compound; symmetry; functional; resistivity times mean free path, ρλ (mean over directions) [10⁻¹⁶ Ω m²]; resistivity times mean free path, ρλ (in the basal plane) [10⁻¹⁶ Ω m²]; resistivity times mean free path, ρλ (along c) [10⁻¹⁶ Ω m²]; Poisson's ratio (Hill average)
AgCu2Sn; I-4m2; DFT (PBEsol); 10.05; 9.736; 10.73; 0.415